DFT results

With r²SCAN, we obtain for an Er substitutional on Be (Er_Be) in wurtzite BeO a nearest-neighbour Er–O distance, charge state +1 of 2.01 Å, a displacement of Er from the lattice site in charge state +1 of 0.05 Å, a nearest-neighbour Er–O distance, charge state 0 of 2.04 Å, a displacement of Er from the lattice site in charge state 0 of 0.16 Å, a nearest-neighbour Er–O distance, charge state -1 of 2.03 Å and a displacement of Er from the lattice site in charge state -1 of 0.31 Å.
With DD-RSH-CAM, we obtain for Er on Ti's site in cubic SrTiO3 (Pm-3m) a nearest-neighbour Er–O distance, charge state +1 of 2.13 Å, a displacement of Er from the lattice site in charge state +1 of 0.10 Å, a nearest-neighbour Er–O distance, charge state -1 of 2.14 Å and a displacement of Er from the lattice site in charge state -1 of 0.00 Å.
With HSE, we obtain for an Er substitutional on Dy (Er_Dy) in Dy2O3 (Ia-3) (site 8a, first coordination shell 6 × O, average site–O distance 2.28 Å) (remark: this charge state isn't settled) a nearest-neighbour Er–O distance, charge state +2 of 2.13 Å and a displacement of Er from the lattice site in charge state +2 of 0.34 Å.
With DD-RSH-CAM, we obtain for an Er substitutional on Ta (Er_Ta) in ferroelectric LiO3Ta (R3c) a nearest-neighbour Er–O distance, charge state -1 of 2.14 Å, a displacement of Er from the lattice site in charge state -1 of 0.10 Å, a nearest-neighbour Er–O distance, charge state -2 of 2.14 Å and a displacement of Er from the lattice site in charge state -2 of 0.01 Å.
With HSE, we obtain for an Er substitutional on Ce (Er_Ce) in ceria (CeO2) a nearest-neighbour Er–O distance, charge state +3 of 2.19 Å, a displacement of Er from the lattice site in charge state +3 of 0.42 Å, a nearest-neighbour Er–O distance, charge state +2 of 2.19 Å, a displacement of Er from the lattice site in charge state +2 of 0.37 Å, a nearest-neighbour Er–O distance, charge state +1 of 2.24 Å and a displacement of Er from the lattice site in charge state +1 of 0.28 Å.